{"formula": "W2NiCuAl4", "sg": "P4/mmm", "case": "Nb dopant on a W site (Nb_W) (next to 8 Al and 4 Cu), x_Nb = 25%", "xc": "AM05", "DOS within ~0.4 eV of E_F [states/eV per atom]": 0.738}
{"formula": "In3P2As", "sg": "P-3m1", "case": "Se substituting for P, 1 in 8", "xc": "rSCAN", "DOS within ~0.4 eV of E_F [states/eV per atom]": 0.377}
{"formula": "LiIn2Ag", "sg": "P4/mmm", "xc": "revTPSS", "DOS within ~0.4 eV of E_F [states/eV per atom]": 0.335}
{"formula": "Sr3Ca4", "sg": "Cm", "xc": "WC", "DOS within ~0.4 eV of E_F [states/eV per atom]": 1.052}
{"formula": "Rh", "xc": "PBEsol", "DOS within ~0.4 eV of E_F [states/eV per atom]": 1.370}
{"formula": "Mg16ScAl12", "sg": "I-43m", "case": "In dopant on a Mg site (In_Mg) (16-fold site), site fraction 1/16", "xc": "SCAN", "DOS within ~0.4 eV of E_F [states/eV per atom]": 0.379}
{"formula": "SnSeTe", "case": "As substituting for Se in a sheet, 25% As", "xc": "PW91", "DOS within ~0.4 eV of E_F [states/eV per atom]": 0.383}
{"formula": "Nb3Sb", "sg": "P4_2/mmc", "case": "neutral C at an interstitial site (C_i), 32-atom supercell at -2.4% (001) epitaxial strain", "xc": "PBE", "DOS within ~0.4 eV of E_F [states/eV per atom]": 0.488}
{"formula": "SrCu2O3", "sg": "Cmmm", "xc": "WC", "DOS within ~0.4 eV of E_F [states/eV per atom]": 0.312}
{"formula": "Si3C2", "sg": "R-3m", "case": "N dopant on a C site (N_C) (site 2 of 2), site fraction 1/16", "xc": "PBE", "DOS within ~0.4 eV of E_F [states/eV per atom]": 0.186}
{"formula": "Al2Cu", "sg": "P-3m1", "case": "neutral N interstitial, 27-atom cell", "xc": "LDA", "DOS within ~0.4 eV of E_F [states/eV per atom]": 0.288}
{"formula": "TiNbCo4", "sg": "F-43m", "xc": "PBE", "DOS within ~0.4 eV of E_F [states/eV per atom]": 1.523, "spin polarization around the Fermi energy [%]": -11.05, "largest single-site spin moment (m_max) [Bohr magnetons]": 0.425}